DFT results

MgInVCl₆ in P312, (112̄0) surface plane, 12.6 Å film; DFT (PBEsol); work function Φ: 5.5 eV
RhPtGe in F-43m, (110) surface, 6.1 Å film; DFT (LDA); work function Φ: 5.4 eV
Rb2OsF2Br4 in C2/m, S substituting for F, 1 in 8; DFT (r2SCAN); substitutional energy: 3.2 eV
TiIr₂Ga in I4/mmm; DFT (PBEsol); lowest ω_opt(Γ) (< 0 if imaginary): 117.2 cm^-1
Fr2SbAs2 in C2/m; PET-MAD-S 1.6 (machine-learned potential); E_f: -0.5 eV per atom
SrTa₃O₆ in R3m, neutral Sr-site vacancy, 50-atom cell; rMS-RPBEl; N(E) within ~0.4 eV of EF: 0.394 states/eV per atom
Y₃Co₃In in Cmcm, Sn at the In position, 1 in 6; DFT (r2SCAN); N(E) within ~0.4 eV of EF: 0.844 states/eV per atom; spin polarisation of the electronic states near the Fermi level: -27.96 %; total spin moment per cell: 13.45 μ_B; max. atomic spin moment ms: 1.350 μ_B
PdSbF₆ in Fm3̄m, (001) surface plane, 12.5 Å film; PET-MAD-S 1.6 (machine-learned potential); E_surf: 0.1 J m⁻²
Al8P5Bi2As in Pm; HLE17; hole eff. mass (directional harmonic avg.): 0.277 m₀
Cr₂FeGaN in P4/mmm, neutral Fe-on-Ga antisite, 30-atom cell; DFT (r2SCAN) (remark: doubtful: the cell may not be fully relaxed); N(E) within ~0.4 eV of EF: 0.647 states/eV per atom; spin polarisation of the electronic states near the Fermi level: -19.98 %
Ag7In6 in R-3m, neutral Ag vacancy (6-fold site), 26-atom cell; DFT (r2SCAN); mean outward relaxation of the nearest neighbours around the defect: -0.205 Å; maximum atomic displacement in the host lattice: 0.244 Å
Pt₃Pd₇ in P1̄, Cu at the Pd position (site 1 of 4), 1 in 21; optB88-vdW; N(E) within ~0.4 eV of EF: 1.567 states/eV per atom
TiWCu, (100) slab, about 8 Å thick (on the ordered crystal's own axes); HSE12s; work function Φ: 3.8 eV
ordered Hg₀.₁₂₅Zn₀.₈₇₅Se₀.₁₂₅Te₀.₈₇₅ in Pm, Bi at the Te position (site 3 of 7), 1 in 14; DFT (LDA); computed gap between the highest occupied and lowest unoccupied levels: 0.000 eV
Ag3Sn in Imm2, (100) surface, 4.7 Å film; DFT (r2SCAN); average nearest-neighbor distance: 2.842 Å; separation of the film's two opposite outermost atomic planes: 3.362 Å; minimum nearest-neighbour distance: 2.810 Å
RaPtBr₂Cl₄ in C2; hybrid DFT (HSE06); density: 4.898 g/cm³; average nearest-neighbor distance: 2.470 Å; a-axis lattice constant: 7.893 Å; b lattice parameter: 10.46 Å; c-axis lattice parameter: 6.380 Å; cell angle beta (conventional cell): 111.5 degrees